We ran LDA on r2SCAN+rVV10 geometries on a free-standing (001) slab of tetragonal (P42/nmc) HfO2 with 6 cation layers (both surfaces with 1 × (2 Cl in place of one O) per 25 Å² cell each, indexed to a 3.6 Å × 3.6 Å × 5.2 Å cell) (remark: not checked against measurements) and found that its E_rel of the parent crystal (reference: bulk monoclinic P21/c) is 114.6 meV per cation.

We ran r2SCAN on r2SCAN+rVV10 geometries on a vacuum-separated Hf0.5Zr0.5O2 (011) slab containing 5 cation planes and constructed from the non-centrosymmetric orthorhombic structure (space group Pca2_1) (polarization along the c axis, alternating Hf/Zr layers, bare surfaces) (remark: not checked against measurements) and found that its E_rel of the parent crystal (reference: bulk monoclinic P21/c) is 54.6 meV per cation.

When a free-standing (111) film of 5 cation layers cut from polar orthorhombic (Pca21) ZrO2 (polar axis c, with 6 H2O taken up on each face per 46 Å² cell) is calculated with one-shot HSE06 on r2SCAN+rVV10 orbitals and geometries (remark: not checked against measurements), the E_rel of the parent crystal (reference: bulk monoclinic P21/c) is 62.4 meV per cation.